DFT results

BaLi4As2 (R-3m, #166) by DFT-HSE06 => computed direct band gap 1.81 eV
Mn3C2 (R-3c, #167) by DFT-r2SCAN => calculated density 6.57 g/cc, formation energy ΔE_cp relative to the most competing phases 61 meV/atom, cohesive energy of the solid 4.99 eV atom⁻¹, DOS at the Fermi level 0.24 per eV per atom
ordered Hf0.5Zr1.5Se3 (C2/m, #12) by r2SCAN+rVV10 => computed VBM–CBM gap 0.00 eV
CoNi (Fd-3m) by DFT-r2SCAN => calculated density 9.21 g/cc, formation energy ΔE_cp relative to the most competing phases 43 meV/atom, cohesive energy of the solid 4.67 eV atom⁻¹, DOS at the Fermi level 0.98 per eV per atom
Mn13Ge2 (P-1, #2) by r2SCAN+DMFT at 600 K with a fixed double counting => magnetic-ion character at the poorer band edge in DMFT, set to 0 if gapless or if a wide band determines the gap 0.00 %, mean long-time local moment on manganese in dynamical mean-field theory 3.10 μ_B
(0001) ZnGdGe surface (P63/mmc, #194) by DFT-r2SCAN => E_surf 1.45 J m⁻²
Fe2K3Se4 (Pnma, #62) by r2SCAN+rVV10 => E_form -1.02 eV atom⁻¹
Al5FeMn4 (P4/mmm, #123) by DFT-r2SCAN => maximum atomic magnetic moment μ_max 3.16 μ_B, magnetization 0.00 T, magnitude of the spin polarisation P at the Fermi energy 0.00 %, energy change from FM to the most stable non-FM ordering -39.4 meV per magnetic atom
Al2CaO4 (C2, #5) by DFT-r2SCAN => total magnetic moment per atom 0.00 μB per atom
(010) ordered CdSe0.75S0.25 surface (Pmn21, #31) by r2SCAN+rVV10 => valence band maximum below the vacuum level 5.98 eV
HgRh2Gd2 (P4/mbm, #127) by r2SCAN+rVV10 => computed VBM–CBM gap 0.00 eV
OsBiSr2O6 (C2/m, #12) by DFT-r2SCAN => calculated density 7.70 g/cc, formation energy ΔE_cp relative to the most competing phases 29 meV/atom, cohesive energy of the solid 5.14 eV atom⁻¹
Mg2AsN3 (Cmc21, #36) by DFT-r2SCAN => total magnetic moment per atom 0.00 μB per atom
AlInTeS2 (Cmc21, #36) by HSE06+D3 => total magnetic moment per atom 0.00 μB per atom
BaH4Se3 (Pmc21, #26) by r2SCAN+rVV10 => total magnetic moment per atom 0.00 μB per atom
Y3Co3Ru (Cmcm) by DFT-r2SCAN => bulk modulus B_0 95 GPa
CrNi4 (I4/m), compare: elements by RPBE => RPBE equilibrium volume 11.31 Å^3/atom, ΔE_f (RPBE) -0.002 eV atom⁻¹, highest RPBE on-site magnetic moment 1.59 μ_B
MgGeP2 (I-42d), (110) surface by DFT-r2SCAN => E_surf 0.82 J m⁻²
BeMgTe2 (Pna21, #33) by DFT-r2SCAN => E_form -0.73 eV atom⁻¹
Pd4Ho3Ge4 (Immm, #71) by DFT-r2SCAN => calculated density 9.94 g/cc, formation energy ΔE_cp relative to the most competing phases -7 meV/atom, DOS at the Fermi level 0.58 per eV per atom
FeCuO3 (R-3, #148) by DFT-r2SCAN => bulk modulus B_0 209 GPa
ZnMg2O3 (P-3m1, #164) by DFT-HSE06 => computed VBM–CBM gap 4.97 eV
NiFe2B (Pnma, #62) by PBEsol+DMFT at 600 K with a fixed double counting => magnetic-ion character at the poorer band edge in DMFT, set to 0 if gapless or if a wide band determines the gap 0.00 %
InNbHfC (P63mc, #186) by DFT-r2SCAN => computed VBM–CBM gap 0.00 eV
AsTeSe2 (P1, #1) by DFT-r2SCAN => modulus of rigidity 3 GPa, elastic modulus 8 GPa
Ca4MnO5 (C2/m), double counting: following, bands: pbesol, kelvin: 600 by PBEsol+DMFT at 600 K => magnetic-ion character at the poorer band edge in DMFT, set to 0 if gapless or if a wide band determines the gap 22 %, mean long-time local moment on manganese in dynamical mean-field theory 4.87 μ_B
Cu4Sr3Ge4 (Immm, #71) by DFT-r2SCAN => modulus of rigidity 37 GPa, elastic modulus 93 GPa
MoNb2Hf (F-43m, #216) by DFT-r2SCAN => E_form 0.04 eV atom⁻¹
Al5Fe12Dy2 (R3m, #160) by DFT-r2SCAN => E_form -0.17 eV atom⁻¹
PrK2CsSb2O6 (P-3m1, #164) by r2SCAN+rVV10 => bulk modulus B_0 37 GPa
(310) IrFeO4 surface (I41md, #109) by DFT-r2SCAN => E_surf 1.51 J m⁻²
Ga3Fe2Mn (Cmmm, #65) by PBEsol+DMFT at 600 K with a fixed double counting, paramagnetic => paramagnetic DMFT band gap 0.0 eV, largest single-axis instantaneous local moment from dynamical mean-field theory 3.16 μ_B, local magnetic moment at long times in dynamical mean-field theory 2.85 μ_B